First-principles data

GaAl5As6 (Pmm2, No. 25), +3% (001) biaxial strain, out-of-plane dimension fixed; GFN1-xTB (tight binding); energy relative to the unstrained cell: 16.17 meV/atom; mean in-plane stress, positive in tension: 3.641 GPa
Ge3Si3C2 (Pmm2), +3.6% biaxial strain in the (001) plane, other dimensions held; PBEsol (remark: doubtful); energy relative to the unstrained cell: 30.28 meV/atom
NaYAsBr (R3m, No. 160), +2% equibiaxial strain in (0001); PBE; energy relative to the unstrained cell: 5.657 meV/atom; mean in-plane stress, positive in tension: 1.512 GPa
KFeSe2 (C2/c, No. 15), +1.5% equibiaxial strain in (001); PET-OMat-S (machine-learned potential) (remark: not the ground state); energy relative to the unstrained cell: 1.013 meV/atom; mean in-plane stress, positive in tension: 0.381 GPa
SnPbSi4Ge6 (Pm), -1.5% biaxial strain in the (010) plane; PET-OMat-S (machine-learned potential); energy relative to the unstrained cell: 4.823 meV/atom; mean in-plane stress, positive in tension: -2.043 GPa
Li7TaO6 (R3, No. 146), +1.5% (0001) biaxial strain, out-of-plane dimension fixed; MACE-MPA-0 (machine-learned potential); energy relative to the unstrained cell: 2.959 meV/atom; mean in-plane stress, positive in tension: 3.180 GPa
PbGe9 (Imm2, No. 44), -3% strain applied along the [100] axis; PET-OMAD-S (machine-learned potential); energy relative to the unstrained cell: 5.823 meV/atom; uniaxial stress, positive in tension: -2.560 GPa
Sr2RuSnO6 (I4/m, No. 87), -2.4% strain applied along the [100] axis; MACE-MPA-0 (machine-learned potential) (remark: not the ground state); energy relative to the unstrained cell: 3.660 meV/atom; uniaxial stress, positive in tension: -3.741 GPa
ZrTaNbVC4 (R3m, No. 160), +1% equibiaxial strain in (0001); PET-OMat-S (machine-learned potential); energy relative to the unstrained cell: 3.474 meV/atom; mean in-plane stress, positive in tension: 4.917 GPa
BaTiO3 (Amm2, No. 38), +0.75% equibiaxial strain in (010); rigid-ion Morse (force field) (remark: doubtful); energy relative to the unstrained cell: 1.525 meV/atom; mean in-plane stress, positive in tension: 2.523 GPa
GaIn2BP4 (Pm, No. 6), under +1.5% shear between [010] and [001]; PET-OMat-S+D3(BJ) (machine-learned potential); energy relative to the unstrained cell: 0.429 meV/atom; shear stress: 0.463 GPa
1T-RhTe2 (P-3m1), -2.4% biaxial strain in the (0001) plane; PET-MAD-S 1.6 (machine-learned potential); energy relative to the unstrained cell: 7.320 meV/atom; mean in-plane stress, positive in tension: -1.805 GPa
Hf3TiO8 (P2/m), +0.5% biaxial strain in the (100) plane; PBE; energy relative to the unstrained cell: 0.536 meV/atom; mean in-plane stress, positive in tension: 1.513 GPa
HfSnSe2Te2, two-dimensional structure, biaxial strain ε_∥ = +4.8%; PET-OMAD-S (machine-learned potential); energy relative to the unstrained cell: 34.32 meV/atom; mean in-plane stress, positive in tension: 2.350 N/m
SnHfSiO6 (P2, No. 3), -1% strain applied along the [010] axis; PBEsol; energy relative to the unstrained cell: 0.227 meV/atom; uniaxial stress, positive in tension: -0.370 GPa
WCrGe2Si2 (Amm2, No. 38), +1% equibiaxial strain in (100); PBE; energy relative to the unstrained cell: 3.555 meV/atom; mean in-plane stress, positive in tension: 4.141 GPa
antiperovskite Fe3ZnC, +0.8% equibiaxial strain in (001); CHGNet 0.3.0 (machine-learned potential); energy relative to the unstrained cell: 1.296 meV/atom; mean in-plane stress, positive in tension: 2.876 GPa
ordered Cd0.5Zn0.5S (P63mc, No. 186), +2% equibiaxial strain in (10-10); MACE-MPA-0+D3(BJ) (machine-learned potential); energy relative to the unstrained cell: 5.695 meV/atom; mean in-plane stress, positive in tension: 2.033 GPa
2H-CuInO2 (P63/mmc, No. 194), +3.6% equibiaxial strain in (0001); revPBE+D3(BJ); energy relative to the unstrained cell: 18.28 meV/atom; mean in-plane stress, positive in tension: 5.717 GPa
FeNi7 (Cmmm), -2.4% uniaxial strain along [001]; EAM (force field); energy relative to the unstrained cell: 4.649 meV/atom; uniaxial stress, positive in tension: -5.886 GPa
AlBN2 (R3m), +1% biaxial strain in the (0001) plane; r2SCAN; energy relative to the unstrained cell: 2.708 meV/atom; mean in-plane stress, positive in tension: 5.722 GPa
post-perovskite CaIrO3, +1.6% (001) biaxial strain, out-of-plane dimension fixed; PBEsol (remark: doubtful); energy relative to the unstrained cell: 6.910 meV/atom
BaSrTi2O6 (P4/mmm), +3% biaxial strain in the (001) plane, other dimensions held; PBE; energy relative to the unstrained cell: 24.60 meV/atom; mean in-plane stress, positive in tension: 9.882 GPa
ordered In0.5Al0.5N (Cm, No. 8), +1.5% strain applied along the [100] axis; MACE-MPA-0+D3(BJ) (machine-learned potential); energy relative to the unstrained cell: 1.841 meV/atom; uniaxial stress, positive in tension: 3.062 GPa